First-principles data

Crystal, Space group, System, Theory, Remark, Result
trigonal Te, P3221, -, SevenNet-l3i5 (machine-learned potential), -, frequency of the lowest Γ-point optical mode (negative values denote imaginary frequencies) 56.92 cm^-1
A15 Nb₃Al, Pm-3n, +1% [110] uniaxial strain, DFT (LDA), "doubtful: the cells may differ in a second way, such as a distortion that only some of them made, so their differences needn't come from the stated change", average DOS within approximately ±0.2 eV of the Fermi level 1.442 states/eV per atom
Tc₂Al, I4/mmm, -0.75% [001] uniaxial strain, DFT-PBEsol, -, average DOS within approximately ±0.2 eV of the Fermi level 0.541 states/eV per atom; mean carrier speed at the Fermi energy 4.368 10⁵ m/s; E_strain 0.463 meV atom⁻¹; uniaxial stress (tension positive) -1.226 GPa
Ge₂Bi₂Te₅, R3m, -, rev-vdW-DF2, -, V/N 31.8 Å3/atom
PbGe2SeTe2, P3m1, -, MACE-MPA-0 (machine-learned potential), -, V/N 29.3 Å3/atom
In₄Te₂SeS, -, "two-dimensional crystal, +1.5% uniaxial strain along the shortest lattice vector, other dimensions fixed", r2SCAN+rVV10, doubtful, E_vac − E_CBM 4.31 eV
Ti₂CuAl, Cmmm, at 6 gigapascals, DFT-PBE, -, average DOS within approximately ±0.2 eV of the Fermi level 1.012 states/eV per atom; mean carrier speed at the Fermi energy 3.052 10⁵ m/s
Li2PNO2, Cmc21, +1% biaxial strain in the (010) plane, revPBE+D3(BJ), -, E_strain 1.216 meV atom⁻¹; direction-averaged in-plane stress σ_ip (positive for tension) 2.040 GPa